Calculated properties

compound & symmetry & system & method & remark & result \\
\hline
the gas-phase dissociation RuCpMe(CO)2 → RuCpMe(CO) + CO & - & - & ωB97M-V//ωB97X-D3(BJ) & not checked against measurements; far from the other functionals & dissociation energy at 0 K 1.96 eV \\
molybdenum (Mo) & Im-3m & constant hydrostatic P = 4 GPa, tension ∥ [111], other σ$_{ij}$ relaxed, σ and ε referenced to the state under P alone & DFT (PBEsol) & - & tensile Cauchy stress σ at a strain of 1% 2.96 GPa; tensile Cauchy stress σ at a strain of 2.5% 6.92 GPa; tensile Cauchy stress σ at a strain of 5% 12.4 GPa; tensile Cauchy stress σ at a strain of 7.5% 17.2 GPa; tensile Cauchy stress σ at a strain of 10% 21.4 GPa; tensile Cauchy stress σ at a strain of 12.5% 24.4 GPa \\
metal-insulator-metal stack (amorphous HfO$_2$, TiN(001) electrodes, O excess of 5.2 atoms/nm²) & - & N atom (bonded to 1 Si at 1.74 Å and 3 Ti at 2.03 to 2.11 Å; bonded to the added Si; in the electrode's outer plane) at Si on Ti's site (0.9 Å outside the electrode's outer plane) in a stack & DFT (r2SCAN) & one small model of the interface; the stack has a lower, rebuilt form; includes a wider rearrangement of the stack; atoms move off their sites & ground-state Bader charge of N -1.90 e \\
reaction CuCl* + Al* → AlCl* + Cu* on Al-terminated θ-CuAl2(001) precovered with 15.7 Al per nm² & - & 1.46 nm² of surface per periodic cell & harmonic transition-state theory on r²SCAN+rVV10//rev-vdW-DF2 & the same calculation in rev-vdW-DF2 missed its lab check on clean surfaces' barriers; the surface itself rearranges; an adsorbed state may be short-lived; it may split as it lands; the barrier may be too low, as DFT didn't follow the whole path; only an estimate, as no saddle converged & log10(k$_f$/s⁻¹) at 200 °C, per site at unit coverages 9.2; log10(k$_f$/s⁻¹) at 300 °C, per site at unit coverages 9.8; log10(k$_f$/s⁻¹) at 400 °C, per site at unit coverages 10.2 \\